1. uncovered (0001) face of ruthenium, surface Ru atom (bonded to 9 Ru, and to Al and C of the adsorbate; 0.1 Å above the adsorbate-free surface's top heavy atom; one of 2 alike) beside intact adsorbed AlHMe2, coverage 0.99 per nm²: r²SCAN+rVV10 (remark: at best metastable, as a reacted form is lower) d_min(Ru–Ru) 2.61 Å, largest bond length d(Ru–Ru) 2.86 Å, substrate–adsorbate bond distance d(Ru–Al) 2.52 Å, substrate–adsorbate bond distance d(Ru–C) 2.59 Å